First-principles data

Within r²SCAN-L, tungsten disulfide (WS2) (R-3m) is found to have a theoretical electronic band gap of 0.00 eV. As measured, WS2 (P63/mmc) has a band gap of 1.4 eV (bulk, indirect). ZrTaSTe3 (P3m1) was studied in HSE06+D3(BJ), where its theoretical electronic band gap equals 0.00 eV. Within HSE12s, AuHg4 (I4/mmm) (on the lattice of AuAg4) is found to have a theoretical electronic band gap of 0.00 eV. CuGa4AlTe8 (P-42m) (+3% uniaxial strain parallel to [001]) was studied in HSE, where its theoretical electronic band gap equals 1.00 eV.